First-principles data

| formula | space group | system | theory | remark | result | lab value |
|---|---|---|---|---|---|---|
| In4Al3Sb7 | Cm | neutral indium-site vacancy (site 1 of 4), simulation box of 42 atoms | HSE06 | doubtful | cell spin magnetic moment 1 μ_B | - |
| HfTi2GeO8 | Pm | neutral native germanium interstitial, 24-atom host supercell, chemical potentials taken from the elemental phases | PBEsol | - | ΔE_f 1.66 eV | - |
| cubic Laves phase NbCr2 | - | copper substituting for chromium, 1 in every 16 substituted | HISS | doubtful: the average over energy may be far from the value at the Fermi level itself, and can even change the other way | average DOS within approximately ±0.4 eV of the Fermi level 0.496 states/eV per atom | - |
| Cs2KAu3C6 | C2/m | - | r2SCAN | - | atomic volume 27.8 Å3/atom | - |
| CrB-type MnB | - | - | HSEsol | - | computed electronic band gap 0.00 eV | MnB (Pnma): band gap = 0 eV (a metal, no gap) |
| Sr2ZnGa3Al4 | P-4m2 | neutral strontium-site vacancy, 40-atom host supercell, chemical potentials taken from the elemental phases | PBEsol | - | ΔE_f 3.07 eV | - |
| Sc4WRu5(110) | P4/mmm | 8.9 Å thick film | HSE06 | - | computed electronic band gap 0.00 eV | - |
| Zn | R-3m | - | HLE17 | - | average DOS within approximately ±0.4 eV of the Fermi level 0.271 states/eV per atom | - |
| La2PtPd(11-20) | R-3m | 4.2 Å thick film | r2SCAN | - | average DOS within approximately ±0.2 eV of the Fermi level 0.955 states/eV per atom | - |
| In5P4Sb | Cm | - | SevenNet-0 (machine-learned potential) | - | polycrystalline shear modulus in the Voigt-Reuss-Hill approximation 21.26 GPa; VRH-averaged elastic modulus E 55.63 GPa; Hill-averaged Poisson ratio 0.308; empirical Vickers hardness estimate 3.211 GPa; longitudinal sound velocity v_l (polycrystalline) 3.984 km s⁻¹; polycrystalline transverse sound velocity 2.099 km s⁻¹ | - |
| LaPd4Se2 | P42/mnm | K substituting for La, 1 in 4 | PBEsol | doubtful | substitution energy 2.72 eV | - |
| ZrCu2Sn(10-10) | P6_3/mmc | 11.1 Å thick film | r²SCAN+SOC | doubtful: it includes the strain energy of another functional's geometry | surface energy 1.86 J/m² | - |
| Rh2AgSe4 | I4_1/amd | tellurium substituting for selenium, 1 in every 16 substituted | r2SCAN | - | lattice parameter a 7.509 Å; cell parameter along the c axis 10.64 Å; doped-site bond distance d_avg, averaged over the 4 nearest neighbours 2.628 Å; atomic volume change ΔΩ/Ω_0 1.285 % | - |
| La5Si2Te | Fmmm | - | SCAN+rVV10 | - | average DOS within approximately ±0.4 eV of the Fermi level 1.115 states/eV per atom | - |
| Ti3WSi8 | C222 | germanium substituting for silicon (next to 9 Si, 4 Ti and 1 W), 1 in every 16 substituted | r2SCAN | - | substitution energy 0.46 eV | - |
| ZrRh8Sb2 | Immm | - | OFR2 | - | average DOS within approximately ±0.4 eV of the Fermi level 0.802 states/eV per atom | - |
| ScNi4Cu | F-43m | neutral antisite copper on the nickel sublattice, simulation box of 24 atoms | HSE03 | - | average DOS within approximately ±0.4 eV of the Fermi level 0.569 states/eV per atom | - |
| Cd2Hg5Te7 | I-4m2 | neutral mercury-site vacancy (site 3 of 3), simulation box of 28 atoms | r²SCAN+D4 | doubtful | cell spin magnetic moment 0.298 μ_B; maximum atom-resolved spin moment 0.043 μ_B | - |
| BaCaAsF(101) | P4/nmm | 8.4 Å thick film | HSE06 | - | avg. NN distance r_NN 2.728 Å; distance between the top and bottom atomic planes of the slab 7.898 Å; closest atom–atom distance 2.521 Å | - |
| InGa4As2Sb3 | Cm | neutral antimony-site vacancy (next to 4 Ga), simulation box of 30 atoms | PBEsol | - | computed energy gap between occupied and unoccupied states 0.000 eV | - |
| PtNiCu3(110) | Imm2 | 4.2 Å thick film | SevenNet-0 (machine-learned potential) | - | surface energy 1.43 J/m² | - |
| Ag4Al5(100) | I4/mmm | 8.6 Å thick film | HSE06 | doubtful: it includes the strain energy of another functional's geometry | surface energy 0.80 J/m² | - |
| LaCoBN | P4/nmm | - | MACE-MPA-0 (machine-learned potential) | - | atomic volume 12.7 Å3/atom | - |
| A15 V3Ni | - | lead substituting for nickel, 1 in every 8 substituted | HSE12s | - | average DOS within approximately ±0.4 eV of the Fermi level 0.804 states/eV per atom | - |